First-principles data

According to r²SCAN, Li_Os in Os [No. 194] has a Bader charge on Li of 0.84 e, a magnetic moment on the Li atom of 0 μ_B, a relaxation volume of -1.6 Å3 and a d_min(Li-Os) of 2.69 Å.
At the r²SCAN level, an extra Li atom in amorphous W36Si14N50 (relaxed from the largest voids, mean over sites) (remark: a learned potential made the glass) shows a QTAIM charge of Li at the saddle point of the hop with the smallest migration barrier of 0.86 e, a V_Bader(Li) at the lowest-barrier saddle point of 2.9 Å3, a magnetic moment on Li at the transition state for the lowest-energy-barrier hop of 0 μ_B and a nearest-neighbour distance of Li at the saddle point of the lowest-barrier hop of 1.86 Å.
According to r²SCAN, an Li atom occupying an W site in amorphous W₆₄B₂₀N₁₆ (avg. over sites) (remark: a learned potential made the glass) has a Bader charge on the Li atom of 0.83 e, a Bader atomic volume of Li of 2.8 Å3, a local magnetic moment of Li of 0 μ_B and a shortest interatomic distance from Li of 2.03 Å.
According to r²SCAN, Li on Ta's site in Ta5N6 [P63/mcm] (the lowest of the inequivalent sites) has a Bader charge on Li of 0.89 e, a magnetic moment on the Li atom of 0 μ_B, a relaxation volume of -2.9 Å3 and a d_min(Li-N) of 2.15 Å.